Simulation summary

YRhZn₄ (F4̄3m) by DFT (r2SCAN) → nearest neighbours (Zn–Zn) 2.51 Å, nearest neighbours (Rh–Zn) 2.97 Å, nearest neighbours (Y–Zn) 2.98 Å
Ca₆Mg₂₃ (Fm3̄m) by DFT (r2SCAN) → nearest neighbours (Mg–Mg) 2.97 Å, nearest neighbours (Ca–Mg) 3.57 Å
RbTiSeS₂ (P1̄) by r²SCAN+rVV10 → nearest neighbours (Ti–S) 2.26 Å, nearest neighbours (Se–Se) 2.40 Å, nearest neighbours (Rb–S) 3.33 Å
KNiPu₂S₄ (Cmcm) by DFT (r2SCAN) → nearest neighbours (Ni–S) 2.28 Å, nearest neighbours (Pu–S) 2.71 Å, nearest neighbours (K–S) 3.22 Å
Ac2NI3 (C2/m) by r²SCAN+rVV10 → nearest neighbours (Ac–N) 2.47 Å, nearest neighbours (Ac–I) 3.35 Å
BaVS3 (Pnma) by DFT (r2SCAN) → nearest neighbours (V–S) 2.14 Å, nearest neighbours (Ba–S) 3.24 Å
Na2MnGeF6 (R3) by r²SCAN+U → nearest neighbours (Mn–F) 2.12 Å, nearest neighbours (Ge–F) 2.16 Å, nearest neighbours (Na–F) 2.20 Å
Ca2Zn6In (P-3m1) by DFT (r2SCAN) → nearest neighbours (Zn–Zn) 2.55 Å, nearest neighbours (Zn–In) 2.81 Å, nearest neighbours (Ca–Zn) 3.15 Å
Y3Mg3Co (Fd-3m) by DFT (r2SCAN) → nearest neighbours (Y–Co) 2.69 Å, nearest neighbours (Mg–Mg) 3.04 Å
TaNb₆ (I4/mmm) by DFT (r2SCAN) → nearest neighbours (Nb–Nb) 2.85 Å, nearest neighbours (Ta–Nb) 2.87 Å
Li4PaSe4 (C2/m) by DFT (r2SCAN) → nearest neighbours (Li–Se) 2.55 Å, nearest neighbours (Pa–Se) 2.85 Å
LaNiCuGa (R3m) by DFT (r2SCAN) → nearest neighbours (Ni–Ga) 2.44 Å, nearest neighbours (Cu–Ga) 2.51 Å, nearest neighbours (La–Ni) 2.81 Å
MnNi₃Pt₄ (Pmma) by DFT (r2SCAN) → nearest neighbours (Ni–Pt) 2.61 Å, nearest neighbours (Mn–Pt) 2.66 Å
CaIrGaSn (C2/m) by DFT (r2SCAN) → nearest neighbours (Ir–Ga) 2.55 Å, nearest neighbours (Ir–Sn) 2.73 Å, nearest neighbours (Ca–Ir) 2.99 Å
Cs2PbGa3F12 (R-3m) by DFT (r2SCAN) → nearest neighbours (Ga–F) 1.88 Å, nearest neighbours (Pb–F) 2.56 Å, nearest neighbours (Cs–F) 2.99 Å
La₂Mn₃CuGe₄ (P4̄m2) by DFT (r2SCAN) → nearest neighbours (Cu–Ge) 2.50 Å, nearest neighbours (Mn–Ge) 2.50 Å, nearest neighbours (La–Ge) 3.26 Å